DFT results

## ZrIr (Cmcm), monocrystalline with (001) top facet, current flow in the plane of that facet and normal to [100], zero surface specularity
r2SCAN + a Boltzmann size-effect model results
remark: not checked against measurements; its bulk resistivity comes from a calculation that missed its lab check
square-wire resistivity at 295 K (5 nm wide): 159 μΩ cm
square-wire resistivity at 295 K (10 nm wide): 101 μΩ cm
square-wire resistivity at 295 K (20 nm wide): 71.2 μΩ cm

## surface reaction CCHCHCHCCH₂CH₂CO* + O* ⟶ CCHCHCHCCHCH₂CO* + OH* on the Rh(111) slab
harmonic transition-state theory on r2SCAN+rVV10//rev-vdW-DF2 results
remark: the same calculation in rev-vdW-DF2 missed its lab check on barriers; the slab's lower magnetic state isn't used
log10 of the forward rate constant in s⁻¹ (200 °C, per site at unit coverages): 0.8
log10 of the forward rate constant in s⁻¹ (300 °C, per site at unit coverages): 3.0
log10 of the forward rate constant in s⁻¹ (400 °C, per site at unit coverages): 4.6
log10 of the backward rate constant in s⁻¹ (300 °C, per site at unit coverages): 3.0